Formula & Symmetry & System & Method & Remark & Result \\
\hline
Ba$_{2}$Cu$_{3}$O$_{7}$Y & Pmmm & +3% uniaxial strain along [100], other dimensions held & r2SCAN & doubtful & electronic DOS in a window of about ±0.4 eV centered on the Fermi energy 0.318 states/eV per atom; strain energy per atom 7.201 meV per atom \\
La2CoNiBi & Pbam & - & PBE & - & highest spin moment of any atom 0.930 Bohr magnetons \\
C$_{2}$Hf$_{3}$N$_{2}$V & P3m1 & on the lattice of Nb3VC2N2 & PBEsol & - & electronic DOS in a window of about ±0.2 eV centered on the Fermi energy 0.692 states/eV per atom \\
germanium monotelluride & - & ultrathin sheet, +1% biaxial strain in its plane & PBEsol & without LO-TO splitting & maximum zone-center phonon frequency (no LO-TO splitting) 198 1/cm \\